Calculated properties

We ran HSE06 hybrid DFT on tetragonal magnesium difluoride (MgF2) (space group I4/m) and found that its calculated least direct gap is 9.50 eV, its density is 2.54 g/cm³ and its energy above competing phases is 51 meV/atom. As measured, MgF2 (P42/mnm) has a band gap of 12.2 eV. As measured, MgF2 (sellaite, P42/mnm) has a density of 3.15 g/cm³ (specific gravity).

When trigonal beryllium titanium nitride Be4Ti4N7 (space group P-3m1) is calculated with r2SCAN meta-GGA, the calculated band gap is 0.0 eV.

We ran PBEsol+DMFT at 600 K on Li3NiCr2O6 (space group P-1) and found that its magnetic ions' share of the states at the poorer edge of the gap by DMFT, taken as 0 if there is no gap or a wide band sets it is 57 % and its mean lasting moment of the Cr atoms by DMFT is 2.9 μB.

When rhombohedral intermetallic Ce2RuAl3 (space group R-3m) is calculated with GGA-PBE, the volume is 20 Å³ per atom.

We ran r2SCAN+rVV10 on FrBa2BiAt2 (space group P-3m1) and found that its volume is 52 Å³ per atom.

We ran HSE06 hybrid DFT on cubic sodium tetrathiotantalate (Na3TaS4) (space group I-43m) and found that its calculated band gap is 3.1 eV.

We ran r2SCAN+U on GaV2O4 (space group I41/amd) and found that its net moment is 0.0 μB per atom.

We ran r2SCAN meta-GGA on tetragonal AsGd2O8V (space group I-4m2) and found that its density is 5.76 g/cm³, its energy above competing phases is -1 meV/atom and its cohesive energy is 6.10 eV/atom.

We ran r2SCAN+U on Na4FeOF4 (space group P-1) and found that its volume is 12 Å³ per atom.

When tetragonal intermetallic Mn6Au2Sn (space group P4/nmm) is calculated with r2SCAN meta-GGA, the net moment is 0.0 μB per atom.

When monoclinic cesium palladium mercury antimonide Cs4PdHgSb2 (space group C2/m) is calculated with HSE06 hybrid DFT, the calculated least direct gap is 1.55 eV.

When orthorhombic intermetallic Hf4Mn5Fe3 (space group Amm2) is calculated with r2SCAN meta-GGA (remark: the magnetic order is undecided), the largest atomic moment is 2.91 μB, the magnetisation is 0.72 T, the size of the spin polarisation at Fermi level is 35 % and the lead of parallel spins over the best other order is -89 meV per magnetic atom.